First-principles data

B2 RbBr, +2.25% uniaxial strain along [110] by GGA-PBE => strain energy per atom 0.755 meV/atom, uniaxial stress σ (positive in tension) 0.285 GPa